First-principles data

gas-phase reaction [GaCl2(OH)]2 → 2 GaCl2(OH) by r2SCAN-D4//PBE0-D3(BJ) (remark: not checked against measurements) -> ΔH_diss at 298 K 200.0 kJ/mol
Si⁻ + NH2 dissociation channel of gaseous Si(NH2)⁻ by ωB97M-V//ωB97X-D3(BJ) (remark: not checked against measurements; a ground state's spin is unsure; the ion is at best metastable) -> dissociation energy at 0 K 3.08 eV
bare AlN(10-10), band of the rock of CH3 bonded to N (the 4th highest in wavenumber of 4 such; one mode per cell) at the reacting site after the step SiMe3(NMe2) → SiMe3* + NMe2*, cell area 0.9 nm² by PBEsol (remark: not checked against measurements; the product may have lower forms) -> per-cell infrared absorption intensity for light polarized normal to the surface 0.0 km/mol
adsorbed H2 on the Ru/Si-terminated (110) surface of CsCl-type RuSi by r2SCAN+rVV10//rev-vdW-DF2 (remark: the same calculation in rev-vdW-DF2 missed its lab check) -> energy of adsorption (negative = exothermic) -0.48 eV
adsorbed H atom on CH3-precovered Rh(111), CH3 precoverage 6.0 × 10¹⁴ cm⁻², surface cell area 1.01 nm² by rev-vdW-DF2 (remark: this method missed its lab check on clean surfaces; the search may have missed a lower arrangement of the layer) -> formation energy relative to H2(g) -0.48 eV, ΔΔE_ads vs. clean surface (positive = weaker binding) 0.04 eV
PF5 on α-cristobalite SiO2(101) with 4.9 single silanols per nm², non-dissociative adsorption, θ = 0.61 nm⁻² by r2SCAN+rVV10 (remark: this method missed its lab check; at best metastable, as a reacted form is lower in r2SCAN+rVV10) -> adsorption energy, defined as E(adsorbate/surface) − E(surface) − E(free adsorbate) -0.60 eV
orthorhombic titanium disilicide (TiSi2) (Fddd), cleavage along the (001) plane, C54 phase, b < a < c by r2SCAN (remark: this method missed its lab check; leaves out plastic flow and lattice trapping) -> Griffith fracture toughness K_Ic (min. over crack front orientations) 1.12 MPa m^0.5, maximum Griffith mode-I fracture toughness over crack-front directions 1.21 MPa m^0.5
gas-phase reaction As(OEt)3 + NH3 → As(NH2)(OEt)2 + EtOH by ωB97M(2)//PBE0-D3(BJ) (remark: not checked against measurements; the barrier from the reactants' complex may be much higher) -> one-step enthalpic barrier at 298 K, measured from the isolated reactants 95.7 kJ/mol
reduced-density amorphous InGaZnO4 (ρ = 5.24 g cm⁻³), Ga atom (with a share of the trapped electrons; neighbours O at 1.91, 1.93 and 1.94 Å; nearest metal Zn at 2.57 Å; 1.86 Å from the defect) at an O vacancy (charge 0; the missing O was bonded to 1 In, 2 Ga and 1 Zn; nearest metals Zn at 1.7 Å, Ga at 1.8 Å, Ga at 1.9 Å, In at 2.5 Å and Zn at 3.7 Å) by LAK ΔSCF on r2SCAN geometries (remark: not checked against measurements; a learned potential made the glass) -> XPS chemical shift ΔEb of the Ga 2p level relative to its mean in the defect-free film -0.42 eV
CHNH2 adsorbed on Co(0001) by optB88-vdW//rev-vdW-DF2 (remark: the same calculation in rev-vdW-DF2 missed its lab check) -> energy of formation from CH4(g), NH3(g) and H2(g) 1.17 eV
cubic nickel monoaluminide (NiAl) (Pm-3m), freestanding 1.07-nm-thick (111)-oriented thin film, 13 atomic layers thick, Al-terminated top and bottom, top side covered with 7.1 ordered O adatoms per nm², current in the [10-1] direction at 300 K by RPBE on rescaled r2SCAN geometries (remark: not checked against measurements) -> Sharvin conductance per unit width 7.49 G₀/nm, specific ballistic conductance Gb/A 0.530 ×10¹⁵ S/m², ratio of ballistic conductance per cross-sectional area to that of the bulk 0.532, fraction of bulk conductivity at the same constant scattering time 0.506, ballistic conductance normalized to the clean-film value in the same crystallographic direction 0.757
tetragonal YCo2B2 (I4/mmm), r²SCAN geometry by PBEsol + Boltzmann transport with a constant mean free path (remark: the same calculation in r2SCAN missed its lab check) -> Hall carrier concentration nH at 295 K (from the magnitude of the mean RH) 2.94 ×10²² cm⁻³, μH/λ at 295 K (mean free path λ in nm) 1.49 cm2/V·s
w-AlN:Er with Er at 25% of cation sites, σ = 0, monodomain, single SQS configuration, Al36Er12N48 by r2SCAN+rVV10 -> clamped-ion contribution to the piezoelectric constant e33 -0.50 C/m2, internal-strain contribution to the piezoelectric constant e33 2.43 C/m2, clamped-ion C33 390 GPa
diamond cubic Si (Fd-3m), Ge on Si's site, neutral by HSE06 -> shortest Ge–Si distance around Ge (×4) 2.39 Å, spring constant along the Ge–Si axis for each of the 4 nearest Si atoms 8.0 eV/Å²
elementary step AlH2* + * → AlH* + H* on Ru(0001) by rev-vdW-DF2 (remark: this method puts whole depositions too far uphill) -> reaction energy E_rxn, non-interacting separate adsorbates -0.13 eV
orthorhombic Hf0.5Zr0.5O2 thin film between (111)-oriented TiN electrodes, Ti atom (bonded to 3 O at 2.00 to 2.22 Å and 3 N at 2.06 to 2.07 Å; in the electrode's outer plane that the polarization points towards) in a stack by r2SCAN (remark: one small model of the interface; the stack's own moments are left out) -> ground-state atoms-in-molecules (AIM) charge on Ti 1.84 e
[TiF2(H2O)4]+ (solvent: water), octahedral coordination, spin doublet by B3LYP-D4/C-PCM with no outer waters -> O–H distance for the bond involving the most positive hydrogen atom 0.972 Å, ZPE 265.5 kJ/mol, coordination number of the Ti center 6
wurtzite AlN with Sr on 4.17% of the cation sites and Sn on 4.17% of the cation sites, stress-free, one quasi-random Al44Sr2Sn2N48 cell, uniform polarization reversal through the layered hexagonal structure by r2SCAN+rVV10 -> cell volume per cation at the saddle point 20.61 Å^3, ratio of lattice constants c/a at the transition state 1.284, calculated energy band gap (at the transition state) 2.82 eV
the gas-phase ligand exchange CoCp2 + AlCl3 → CoCpCl + AlCpCl2 by PW6B95-D3(BJ)//ωB97X-D3(BJ) (remark: not checked against measurements) -> molar reaction enthalpy ΔrH at T = 298 K 47.5 kJ/mol
gas-phase dissociative ionization e⁻ + MgCl(OiPr) → Mg(OiPr)⁺ (rearranged) + Cl + 2 e⁻ by PBE0-D3(BJ)//ωB97X-D3(BJ) (remark: not checked against measurements) -> reaction threshold energy from thermochemistry at 0 K 11.82 eV
pristine RuAl(110), N atom (bonded to 2 H and C, and to Ru of the surface) of intact adsorbed aniline, areal coverage of 1.00 per square nanometer by r2SCAN ΔSCF on r2SCAN+rVV10 geometries (remark: not checked against measurements) -> core-level N 1s binding-energy shift (relative to N bonded to 2 H and C in gaseous aniline, after adding the adsorbate-free surface's work function) -0.10 eV, initial-state part of the N 1s shift (relative to N bonded to 2 H and C in gaseous aniline, after adding the adsorbate-free surface's work function) 2.60 eV, final-state (screening) part of the N 1s shift (relative to N bonded to 2 H and C in gaseous aniline, after adding the adsorbate-free surface's work function) -2.70 eV
amorphous HfO2 with 6.7 OH per nm², reaction [C6H6N]* + Hf(MeCp)2Me2 → Me* + [C6H6N]Hf(MeCp)2Me (Hf(MeCp)2Me2 = dimethylbis(methylcyclopentadienyl)hafnium) at a full inhibitor layer of aniline (bound by aniline + OH* → C6H6N* + H2O; 4.2 per nm²), less one molecule per cell,, 1.19 nm² cell, gas at 10 Pa by transition-state theory on HSE06-D3(BJ)//r2SCAN+rVV10 (remark: not checked against measurements; one patch of a glass that a learned potential made; with estimated vibrations) -> Ea for desorption of the gaseous product (Arrhenius, 250 °C) 1.27 eV, log10 of the desorption rate constant of the gaseous product in s⁻¹ at 250 °C 7.7
the reaction CHCHCHCHCC* → CHCCHCHCC* + H* on Mo(110) by harmonic transition-state theory on RPBE//rev-vdW-DF2 -> log10(k1/s⁻¹), forward step, T = 200 °C 11.1, log10(k1/s⁻¹), forward step, T = 300 °C 11.5, log10(k1/s⁻¹), forward step, T = 400 °C 11.7, base-10 logarithm of the per-site reverse rate constant in s⁻¹ at 300 °C and unit coverages 1.9
gas-phase reaction HfF2 → HfF + F by ωB97M-V//PBE0-D3(BJ) (remark: not checked against measurements; spin-orbit coupling is treated only roughly) -> BDE at 298 K 650.7 kJ/mol, ΔrG (298 K, 1 bar) 616 kJ/mol, ΔrG (500 K, 1 bar) 592 kJ/mol, ΔrG (700 K, 1 bar) 567 kJ/mol